Sn3AlPt4La2 in P-4m2 / DFT (r2SCAN) / states at Fermi level with spin-orbit coupling 0.52 per eV per atom
Ga8Ir3Sr3 in Immm / DFT (r2SCAN) / states at Fermi level with spin-orbit coupling 0.45 per eV per atom
IrNiGe2 in P2_1/m / DFT (r2SCAN) / states at Fermi level with spin-orbit coupling 0.22 per eV per atom
AlAg2Te3 in Cc / r²SCAN+rVV10 / states at Fermi level with spin-orbit coupling 0.46 per eV per atom
TiPt5P in P4/mmm / DFT (r2SCAN) / states at Fermi level with spin-orbit coupling 0.55 per eV per atom / cohesive energy with spin-orbit coupling 5.52 eV/atom
FeMoNbTa in F-43m / DFT (r2SCAN) / states at Fermi level with spin-orbit coupling 0.48 per eV per atom
BiIn7 in I4/mmm / DFT (r2SCAN) / states at Fermi level with spin-orbit coupling 0.43 per eV per atom
AlGa3Pt2Sc2 in Cm / DFT (r2SCAN) / states at Fermi level with spin-orbit coupling 0.36 per eV per atom